DFT results

- Fe5Pt4Ni [P4/mmm], -0.75% uniaxial strain along [001]: HSE12s magnetic moment 1.9 μB/atom
- Cd$_{3}$Ag$_{3}$Mg$_{2}$ [P-6m2, no. 187], uniaxial [1-100] strain of +1.6%: PBEsol density of states within about 0.2 eV of the Fermi level 0.303 states/eV per atom, energy relative to the unstrained cell 1.277 meV/atom, uniaxial stress, positive in tension 1.449 GPa
- Nb3TiC2Sn2 [P3m1]: LDA volume 15 Å³/atom
- AlCu$_{2}$BSe$_{4}$ [I-4, no. 82]: r²SCAN formation energy -0.5 eV/atom
- WAlS4 [Cmmm]: PET-MAD-S 1.6 (machine-learned potential) (remark: without LO-TO splitting) highest zone-center phonon 459 cm-1
- Ni$_{2}$HfSi$_{2}$ [I4/mmm, no. 139], uniaxially strained by +1% along [110], zero transverse strain: r²SCAN mean distance to the nearest neighbour 2.374 Å, shortest distance from Si to its first shell of neighbours 2.250 Å, longest distance from Si to its first shell of neighbours 2.303 Å
- Ta$_{2}$PbO$_{6}$ [P4/mmm, no. 123]: MACE-MPA-0 (machine-learned potential) (remark: without LO-TO splitting) highest zone-center phonon 857 cm-1
- BeCo2Si [P4/mmm]: LDA volume 9 Å³/atom
- Ga$_{5}$CoHf [P4/mmm, no. 123]: PET-OMat-S (machine-learned potential) formation energy -0.4 eV/atom
- NbTi$_{5}$ [Amm2, no. 38]: LDA density of states within about 0.2 eV of the Fermi level 1.373 states/eV per atom
- BaHOI [P63mc]: SevenNet-0 (machine-learned potential) (remark: without LO-TO splitting) highest zone-center phonon 3653 cm-1
- TaPt2S2Se4 [P3m1]: HSE06 computed band gap 0.0 eV
- AlCo$_{4}$Mn$_{2}$Si [R-3m, no. 166]: PBEsol elastic constant C13 117.8 GPa, elastic constant C33 457.1 GPa, elastic constant C44 102.2 GPa, largest spin moment on one atom 2.736 μB, Poisson's ratio (Hill average) 0.281, longitudinal speed of sound in a polycrystal 7.139 km/s
- Al$_{2}$AuCuSe$_{4}$ [I-4, no. 82], at 2 GPa: LDA electron effective mass 0.08 m_e
- SnPb$_{2}$HgS$_{4}$ [C2/m, no. 12]: PET-OMat-S (machine-learned potential) (remark: without LO-TO splitting) highest zone-center phonon 223 cm-1
- Ba$_{2}$SbBr [R-3m, no. 166]: PBEsol+D3(BJ) (remark: without LO-TO splitting) highest zone-center phonon 116 cm-1